Computed values

V substituting for W in a free-standing 2H-WSe2 monolayer / dielectric-dependent range-separated hybrid r2SCAN / most stable charge with Fermi level in mid gap: -1 e / highest stable charge: 1 e / lowest stable charge: -1 e
loss of Cl⁻ from gaseous SeCl3⁻ to give SeCl2 / ωB97M-V//ωB97X-D3(BJ) (remark: not checked against measurements) / dissociation energy at 0 K: 1.41 eV
SO2Cl2 adsorbed on silanol-terminated α-cristobalite SiO2(101), 4.9 single (non-geminal) silanols per nm², molecular adsorption, coverage 0.61 nm⁻² / r2SCAN+rVV10 / net Bader charge on the adsorbate: 0.01 e / vacuum level shift on adsorption: 0.08 eV
gas-phase ion-pair formation e⁻ + Si(OEt)3 → Si(OEt)2⁻ + OEt⁺ (rearranged) + e⁻ / ωB97M-V//ωB97X-D3(BJ) (remark: not checked against measurements) / thermochemical threshold energy at 0 K: 9.18 eV
non-crystalline In-Zn oxide of metal composition In:Zn = 1:1, In atom (bonded to 6 O; to 5 O without the defect; 3.55 Å from the defect) at an O vacancy holding one H (charge +1; as H on metal; the missing O was bonded to 4 In; nearest metals In at 2.1 Å, In at 2.1 Å, In at 2.4 Å, In at 2.5 Å and In at 3.6 Å) / DFT (r2SCAN) (remark: such values missed their lab check, which had only other elements; a learned potential made the glass) / quadrupole coupling C_Q of ¹¹⁵In: 170 MHz / field-gradient asymmetry η: 0.52
reaction Me-amd* → CH3NC(CH2)NCH3* + H* on Si-terminated MnP-type RhSi(011) (axes b < a < c), Me-amd: N,N'-dimethylacetamidinate / rev-vdW-DF2 (remark: this method missed its lab check) / activation barrier from the adsorbed reactant: 1.18 eV
short-circuited SrMoO3(001)/wurtzite Al0.67Sc0.33N(0001)/SrMoO3(001) capacitor with SrO-terminated electrodes, 8 cation planes thick, ordered alloy with zigzag chains of the rarer cation, cubic perovskite SrMoO3 strained to fit the film, abrupt single-domain model / spin-polarized r2SCAN+rVV10 on geometries relaxed without spin (remark: the same calculation in r2SCAN+rVV10 missed its lab check; an electrode reconstructed; sensitive to spin; carriers spilled into the film in r2SCAN+rVV10, so barriers and fields reflect a pinned band edge, not the interface; includes any change in the interface's bonding) / change in the electron barrier on polarization switching (pointing away from the electrode minus toward it): 2.87 eV
bare rutile TiO2(110), ordered monolayer of the thiol C4H10S (R-SH → RS* + H*, R = butyl, H* on a surface anion), surface density 3.49 molecules per nm², 2 in each cell / r2SCAN+rVV10 on rev-vdW-DF2 geometries (remark: not checked against measurements; sensitive to the slab's thickness; protons moved, so the layer isn't quite the equation's product) / reaction energy per molecule (from the uncoated surface and the gas, negative if favourable): -1.28 eV
F occupying the oxygen site in amorphous 10:1:1 In-Ga-Zn oxide, O site originally coordinated by three In atoms at 2.01, 2.12 and 2.14 Å / DFT (r2SCAN) (remark: a learned potential made the glass; not checked against measurements; one site in one model; in a larger cell the conduction band may take its electrons) / transition level below conduction band (+1/-1): -0.99 eV
MoO2(C2H5)Cl* → MoO2(C2H4)Cl* + H* on Mo(110) / rev-vdW-DF2 (remark: this method puts whole depositions too far uphill) / reaction energy (each species adsorbed separately): -0.70 eV
stack of MoS2, WS2 and WS2 (bottom to top) in AbA BcB AbA stacking, stacking order: bottom → top, anions: uppercase, in-plane lattices: strained to match / rev-vdW-DF2 (remark: not checked against measurements) / lattice constant: 3.168 Å / interlayer binding energy (per interface): 22.43 meV/Å² / electrostatic potential step (vacuum above minus below): 35.6 mV / out-of-plane 2D polarization (positive upward): 0.315 pC/m
Al1 N1 (space group P6_3mc), ordered substitutional alloy with Ca occupying 1/8 of the Al sites, wurtzite structure, neutral Al7CaN8 cell of symmetry Cm, in shear on (10-10) along [-12-10], other stresses relaxed / HSE06 on r2SCAN geometries (remark: not checked against measurements; the cell distorts with no load, and only one orientation of that was followed; earlier instabilities weren't tested) / ideal shear strength (estimated at r2SCAN's peak strain): 11.5 GPa